Computed values

* α-cristobalite SiO2(101) with 4.9 single silanols per nm², etch step (*O)2(*S)SiF + HF(g) + NH3(g) → (*O)(*S)SiF2 + *OH + NH3(g) (HF breaking the Si-O back bond, with NH3 as the proton's relay; S in place of one of the site's O neighbours), 1.63 nm² cell: ωB97M-V//r²SCAN+rVV10 (remark: not checked against measurements; a proton is already shared or passed in the adsorbed state) joint adsorption energy of both molecules prior to reaction, with negative values for bound states -1.51 eV